Simulation summary

Calculations on Y2ScIr2 [C2/m] with r²SCAN yield a formation energy of -0.9 eV/atom.
With r²SCAN, we obtain for Zr4AgAuN2 [Amm2] a formation energy of -1.2 eV/atom.
Calculations on Mg3Pd2Pt2 [C2/m] with r²SCAN yield a formation energy of -0.7 eV/atom.
Calculations on Mg2Ni3Al [R-3m] with r²SCAN yield a formation energy of -0.3 eV/atom.
With r2SCAN+rVV10, we obtain for CsTl3Br8 [P-3m1] a formation energy of -0.8 eV/atom.
Calculations on CsCrP2OS6 [C2] with r2SCAN+rVV10 yield a formation energy of -0.8 eV/atom.
With r²SCAN, we obtain for Mo5CrSi2 [P-4m2] a formation energy of -0.3 eV/atom.
With r²SCAN, we obtain for Tm6Co2Ga [Immm] a formation energy of -0.3 eV/atom.